Within r²SCAN+rVV10, HfO2 with the monoclinic P21/c crystal structure (clamped to the polar phase's (111) plane at +1% biaxial strain, in its own lowest orientation) is found to have an effective coordination number of Hf of 6.7, a mean bond length of Hf of 2.119 Å, an effective coordination number of O of 3.4 and a mean bond length of O of 2.116 Å.